HfZrSiGe [P21/m] was studied in optB88-vdW, where its E_f equals -0.74 eV/atom.

TiWCo5CuAl4 [Pmmm] was studied in PBEsol, where its E_f equals -0.37 eV/atom.

Nb3SnTe6 [P6322] was studied in HSE06 (remark: doubtful: it includes the strain energy of another functional's geometry), where its E_f equals -0.51 eV/atom.

MgVI4 [P2/m] was studied in vdW-DF-cx, where its E_f equals -1.34 eV/atom.